Simulation summary

Cu2AuBiSe4 (space group I-42m) by SevenNet-0 (machine-learned potential) => volume 25.4 Å³/atom